Simulation summary

CsYMnBr6 (P312) / HISS / theoretical band gap 5.4 eV
Zr8Ga4BC3 (R-3m) / HISS / theoretical band gap 0.0 eV
Mg5Y (P4/mmm), (101) surface, 10.0 Å film / HSE / theoretical band gap 0.0 eV
Hg2Zn2S3Te (P3m1), (11-20)-oriented surface, film 8.1 angstroms in thickness / HISS / theoretical band gap 2.1 eV
antifluorite K2Po, (111)-oriented surface, film 19.1 angstroms in thickness / HSE12 / theoretical band gap 2.5 eV
RbAu3Sn (R3m) / r²SCAN (remark: doubtful: the gap is so narrow that the bands may be crossed or inverted) / theoretical band gap 0.0 eV
Ni5Al3 (Pbam), (100)-oriented surface, film 4.9 angstroms in thickness / HSE / theoretical band gap 0.0 eV
LiBeAs (P6_3mc), (11-20)-oriented surface, film 3.8 angstroms in thickness / HSE / theoretical band gap 1.7 eV
Si5CGe4 (I-4) / ωB97X / theoretical band gap 5.4 eV
CaAuZn2, (010)-cut slab, thickness ≈ 10 Å, indices referred to the ordered cell, Sr substituted for the outermost Ca / GGA-PBEsol / theoretical band gap 0.0 eV
tetragonal Heusler Rh2CoSb / SCAN+rVV10 / theoretical band gap 0.0 eV
HfTaC2 (P4/nmm), (110) surface, 4.5 Å film / r2SCAN+SOC / theoretical band gap 0.0 eV
RuPt8 (I4/mmm) / GGA-PBEsol / theoretical band gap 0.0 eV
Cu3PtZn (C2/c) / HSE / theoretical band gap 0.0 eV
LaNiAu2 (Cmcm) / HSE / theoretical band gap 0.0 eV
Rb2Li4Br5Cl (C2) / HSE / theoretical band gap 5.4 eV